{"compound": "amorphous InGaZnO4 of low density (4.75 g/cm³)", "system": "O atom (bonded to 2 Ga and 1 Zn; 3.78 Å from the defect) at an O vacancy holding two H (charge +2; as one H on metal and a hydroxyl; the missing O was bonded to 1 In and 3 Zn; nearest metals Zn at 1.9 Å, In at 1.9 Å, Zn at 2.0 Å, Zn at 3.1 Å and Zn at 3.2 Å)", "method": "HSE06 on r2SCAN geometries", "remark": "such values missed their lab check; a learned potential made the glass", "quadrupole coupling C_Q of ¹⁷O [MHz]": 5.83}